Compound	Space group	Functional	Result	experimental value
yavapaiite-type BaHf(PO₄)₂	-	r2SCAN0	formation energy -3.18 eV atom⁻¹	-
PbI₂Cl₂	C2/c	the RPA on a reaction (on r2SCAN's orbitals)	RPA reaction energy for release of solid iodine -0.85 eV per I atom	-
Ir4Si5	P21/m	r²SCAN	shear modulus μ 108 GPa; elastic modulus 277 GPa	-
chalcopyrite AgGaSe₂	-	the RPA on the bulk modulus (on r2SCAN's orbitals)	RPA bulk modulus 59.7 GPa	bulk modulus = 65 GPa (chalcopyrite)
MnFeCo₂(112) surface	P4/mmm	r²SCAN	electron work function 4.12 eV	-
CaLaCr₂O₆	Pmn2₁	r2SCAN+rVV10	formation energy -3.01 eV atom⁻¹	-
La₂MgNiO₆	R3̄	a learned potential, at 300 K with vibrations, on a structure that the potential relaxed and DFT didn't	volume at 300 K from a machine-learned potential including vibrational effects 11.41 A^3/atom	-
Fe₆CoSi	P4/mmm	r2SCAN+DMFT at 600 K with a fixed double counting, paramagnetic	DMFT gap in the paramagnetic phase 0.0 eV; maximum root-mean-square z component of the instantaneous local moment in DMFT 2.49 μB; largest persistent on-site moment along one axis in the paramagnetic DMFT solution 2.14 μB	-
half-Heusler ZrRhSb	-	r²SCAN	incompressibility 149 GPa	-
BaTaO3	P63/mmc	r²SCAN	calculated E_gap 0.00 eV	-
GdFe₂B₂	I4/mmm	r²SCAN	net magnetization 0.84 μ_B/atom	-
VNi₁₅Al₄	P4/mmm	r²SCAN	shear modulus μ 107 GPa; elastic modulus 274 GPa	-